{"compound": "a-In–Ga–Zn–O with cation ratio In:Ga:Zn = 1:2:1", "system": "O atom (bonded to 2 In and 1 Ga; 2.93 Å from the defect) at interstitial H (charge -1; as H on metal; nearest metals Ga at 1.5 Å, Ga at 2.6 Å, Ga at 2.8 Å, Ga at 3.4 Å and Zn at 3.4 Å)", "method": "HSE06 on r²SCAN geometries", "remark": "such values missed their lab check; a learned potential made the glass; usually not the lowest form at this charge; includes a lasting rearrangement of the glass; the sign means little, as η is near 1", "¹⁷O quadrupolar coupling constant C_Q [MHz]": 4.37}
{"compound": "indium gallium oxide (amorphous, 1 In per 2 Ga)", "system": "O atom (bonded to 1 In and 2 Ga; 3.62 Å from the defect) at an O vacancy (charge 0; the missing O was bonded to 3 Ga; nearest metals Ga at 1.5 Å, Ga at 1.6 Å, Ga at 2.6 Å, In at 3.1 Å and Ga at 3.4 Å)", "method": "r²SCAN", "remark": "such values missed their lab check; a learned potential made the glass", "¹⁷O quadrupolar coupling constant C_Q [MHz]": 6.47, "η (EFG)": 0.54}
{"compound": "indium gallium oxide (amorphous, 1 In per 1 Ga)", "system": "O atom (bonded to 3 In; 3.03 Å from the defect) at an O vacancy with one H 2.6 Å away (charge -1; as H on metal; the missing O was bonded to 2 In and 1 Ga; the metals nearest to the vacant site are Ga at 1.6 Å, In at 1.9 Å, In at 2.0 Å, Ga at 3.6 Å and In at 3.7 Å)", "method": "HSE06 on r²SCAN geometries", "remark": "such values missed their lab check; a learned potential made the glass; metals trap two of the electrons, and in HSE06 such forms are almost never as stable as charge +1", "¹⁷O quadrupolar coupling constant C_Q [MHz]": 4.40}
{"compound": "indium zinc oxide (amorphous, 1 In per 1 Zn)", "system": "O atom (bonded to 2 In and 2 Zn; 2.91 Å from the defect) at interstitial H (charge -1; as H on metal; nearest metals Zn at 1.7 Å, Zn at 1.7 Å, Zn at 2.1 Å, In at 3.4 Å and Zn at 3.5 Å)", "method": "r²SCAN", "remark": "such values missed their lab check; a learned potential made the glass; usually not the lowest form at this charge; includes a lasting rearrangement of the glass; the sign means little, as η is near 1", "¹⁷O quadrupolar coupling constant C_Q [MHz]": -2.48, "η (EFG)": 0.94}